How well do first-principles methods describe CsGeTaS5 (P-1)?

Density. Measurements give 4.363 g/cm³ (triclinic, calculated from X-ray cell). Calculations give 3.922 g/cm³ with HSE, 4.38 g/cm³ with r2SCAN+rVV10 and 4.12 g/cm³ with r²SCAN.